Compound  System  Method  Remark  Result
indium in place of an tungsten atom in amorphous WSi2  site average  DFT (r2SCAN)  not checked against measurements; a learned potential made the glass; some hops differ from the host atom's; only 2 sites gave a value; sites were chosen for an easy hop of the host's atom  attractive interaction energy with a neighbouring W vacancy (negative if repulsive) 0.64 eV
gallium in place of an tungsten atom in amorphous W50Si20N30  site average  PBEsol on r2SCAN geometries  not checked against measurements; a learned potential made the glass; some hops differ from the host atom's; only 2 sites gave a value; sites were chosen for an easy hop of the host's atom  attractive interaction energy with a neighbouring W vacancy (negative if repulsive) 0.34 eV; vacancy-assisted diffusion activation energy measured from the W self-diffusion value (difference of migration barriers, less the binding to the vacancy) -1.74 eV
platinum in place of an tungsten atom in amorphous WN  site average  RPBE on r2SCAN geometries  not checked against measurements; a learned potential made the glass; some hops differ from the host atom's; some hops don't start from their lowest state; only 2 sites gave a value; sites were chosen for an easy hop of the host's atom  attractive interaction energy with a neighbouring W vacancy (negative if repulsive) -0.76 eV
potassium in place of an tungsten atom in amorphous WN  site average  PBEsol on r2SCAN geometries  not checked against measurements; a learned potential made the glass; only 1 site gave a value; sites were chosen for an easy hop of the host's atom  attractive interaction energy with a neighbouring W vacancy (negative if repulsive) 0.83 eV
antimony in place of an tungsten atom in amorphous W36Si14N50  site average  DFT (r2SCAN)  not checked against measurements; a learned potential made the glass; only 1 site gave a value; sites were chosen for an easy hop of the host's atom  attractive interaction energy with a neighbouring W vacancy (negative if repulsive) 0.77 eV; vacancy-assisted diffusion activation energy measured from the W self-diffusion value (difference of migration barriers, less the binding to the vacancy) -0.55 eV
Na on W's site in amorphous W50Si20N30  mean over sites  DFT (r2SCAN)  not checked against measurements; a learned potential made the glass; some hops differ from the host atom's; only 2 sites gave a value; sites were chosen for an easy hop of the host's atom  attractive interaction energy with a neighbouring W vacancy (negative if repulsive) 0.51 eV
hafnium in place of an tungsten atom in amorphous W64B20N16  site average  RPBE on r2SCAN geometries  not checked against measurements; a learned potential made the glass; some hops differ from the host atom's; sites were chosen for an easy hop of the host's atom  attractive interaction energy with a neighbouring W vacancy (negative if repulsive) 0.93 eV